Compound; Space group; Case; Functional; Surface energy per unit area [J m⁻²]
LaYS2; R-3m, No. 166; (11-20) facet, 5.9 Å film; PET-MAD-S 1.6 (machine-learned potential); 1.19